Li2AgCl3(010) in No. 71, 10.5 Å film
functional: DFT (PBEsol)
surface energy γ: 0.17 J/m^2